Within r²SCAN, Sr2Mg3InAg2 (I4mm, No. 107) is found to have an electronic DOS in a window of about ±0.4 eV centered on the Fermi energy of 0.505 states/eV per atom.

PtPd2Bi3 (R-3c, No. 167) was studied in PBE, where its electronic DOS in a window of about ±0.4 eV centered on the Fermi energy equals 0.501 states/eV per atom.

IrPdGe (P4/nmm, No. 129) was studied in LAK, where its electronic DOS in a window of about ±0.4 eV centered on the Fermi energy equals 0.601 states/eV per atom.

Within r2SCAN+D4, Cd substituting for Hg (1-fold site) in Hg2Ga2Se3Te (P3m1) (25% Cd) is found to have an electronic DOS in a window of about ±0.4 eV centered on the Fermi energy of 0.425 states/eV per atom.

Within WC, Ta2NbN3 (P-6, No. 174) (remark: doubtful) is found to have an electronic DOS in a window of about ±0.4 eV centered on the Fermi energy of 0.126 states/eV per atom.

1T-platinum ditelluride was studied in vdW-DF-cx (remark: doubtful), where its electronic DOS in a window of about ±0.4 eV centered on the Fermi energy equals 0.381 states/eV per atom.

Within LDA, a neutral vacancy on the Mg sublattice (site 2 of 9) in Mg17Tl6Al6 (C2, No. 5) (periodic cell with 29 atoms) (remark: doubtful) is found to have an electronic DOS in a window of about ±0.4 eV centered on the Fermi energy of 0.350 states/eV per atom.

Ti6Mo6Al23Ga (Imm2, No. 44) was studied in PBEsol, where its electronic DOS in a window of about ±0.4 eV centered on the Fermi energy equals 0.612 states/eV per atom.

ordered W0.5Mo0.5Si2 (C2/m, No. 12) was studied in PBE, where its electronic DOS in a window of about ±0.4 eV centered on the Fermi energy equals 0.123 states/eV per atom.

Within r²SCAN, CoNiO2 (R-3m, No. 166) (remark: not the ground state) is found to have an electronic DOS in a window of about ±0.4 eV centered on the Fermi energy of 0.075 states/eV per atom, a degree of spin polarisation around E_F of -60.44 % and a largest local magnetic moment (spin contribution) of 2.695 μB.

Within PBEsol, a neutral vacancy on the Fe sublattice in Fe3Ag (Pm-3m, No. 221) (periodic cell with 32 atoms) is found to have an electronic DOS in a window of about ±0.4 eV centered on the Fermi energy of 0.986 states/eV per atom, a degree of spin polarisation around E_F of -52.48 % and a largest local magnetic moment (spin contribution) of 2.670 μB.

Within PBE+D3(BJ), Se replacing As in InGa2AsSb2 (P3m1, No. 156) (1-in-4 replacement) is found to have an electronic DOS in a window of about ±0.4 eV centered on the Fermi energy of 0.134 states/eV per atom.

Within r²SCAN, FeNiB2 (C2/m, No. 12) is found to have an electronic DOS in a window of about ±0.4 eV centered on the Fermi energy of 0.396 states/eV per atom, a degree of spin polarisation around E_F of -11.09 % and a largest local magnetic moment (spin contribution) of 1.227 μB.

Within PBEsol, ordered Sn0.375Si0.625 (P1, No. 1) is found to have an electronic DOS in a window of about ±0.4 eV centered on the Fermi energy of 0.176 states/eV per atom.

Within r²SCAN, ordered Sn0.5Ge0.25Si0.25 (R3m, No. 160) is found to have an electronic DOS in a window of about ±0.4 eV centered on the Fermi energy of 0.175 states/eV per atom.

Within PBEsol, Hf substituting for Ti (next to 6 Ta and 8 W) in TiTaW2 (P-3m1) (16.7% Hf) is found to have an electronic DOS in a window of about ±0.4 eV centered on the Fermi energy of 0.972 states/eV per atom.